Computed values

According to r2SCAN, scandium selenide (Sc6Se5) [R3m] (remark: the magnetic order is undecided) has a net magnetic moment of 0.04 μB/atom.
According to PBEsol, the Sr-Ag-Zn compound Sr3AgZn [P21/m] has a net magnetic moment of 0.00 μB/atom.
According to r2SCAN, ordered BeGe0.5Si0.5N2 [I-4] has a net magnetic moment of 0.00 μB/atom.
At the r2SCAN level, Y2Zn3 [Cmcm] (remark: the magnetic order is undecided) shows a net magnetic moment of 0.08 μB/atom.
According to r2SCAN, La2Zr2O5Se2 [I4/mmm] has a net magnetic moment of 0.00 μB/atom.
According to HSE06, 4H-silicon carbide [P63mc] has a net magnetic moment of 0.00 μB/atom.
At the r2SCAN+rVV10 level, barium magnesium selenide (BaMg2Se3) [Cmcm] shows a net magnetic moment of 0.00 μB/atom.
At the r2SCAN+U level, CrGeSbO6 [P42nm] shows a net magnetic moment of 0.00 μB/atom.
According to r2SCAN, the W-Ni-Al compound WNi6Al [P4/mmm] has a net magnetic moment of 0.00 μB/atom.
According to r2SCAN, Ta5Al3C [P63/mcm] has a net magnetic moment of 0.00 μB/atom.
At the r2SCAN level, chalcopyrite MgSnAs2 shows a net magnetic moment of 0.00 μB/atom.
According to r2SCAN+rVV10, MgHgSeS [P3m1] has a net magnetic moment of 0.00 μB/atom.
According to r2SCAN, Sc4GeTe3 [C2/m] has a net magnetic moment of 0.00 μB/atom.
According to r2SCAN, Hf2MoAl3 [R-3m] has a net magnetic moment of 0.00 μB/atom.
According to r2SCAN+rVV10, freieslebenite AgPbSbS3 has a net magnetic moment of 0.00 μB/atom.
At the r2SCANh level, kesterite Cu2ZnGeS4 [I-4] shows a net magnetic moment of 0.00 μB/atom.
At the r2SCAN level, chromium titanium sulfide (Cr2TiS4) [C2/m] (remark: the magnetic order is undecided) shows a net magnetic moment of 1.14 μB/atom.
At the r2SCAN level, antiperovskite Ca3PbO [Pm-3m] shows a net magnetic moment of 0.00 μB/atom.
According to r2SCAN, zirconium zinc oxide (Zr3ZnO) [Cmcm] has a net magnetic moment of 0.00 μB/atom.
At the vdW-DF-cx level, Ho4Cd [I4/mmm] (remark: 4f moments left out) shows a net magnetic moment of 0.00 μB/atom.
According to HSE06, orthorhombic chromium orthovanadate [Cmcm] has a net magnetic moment of 0.00 μB/atom.
According to HSE06+D3, InVO4 [Cmcm] has a net magnetic moment of 0.00 μB/atom.
According to r2SCAN+U, La2AlVO6 [P21/c] has a net magnetic moment of 0.00 μB/atom.
At the r2SCAN level, the La-Pt-Ga compound LaPtGa3 [I4mm] shows a net magnetic moment of 0.00 μB/atom.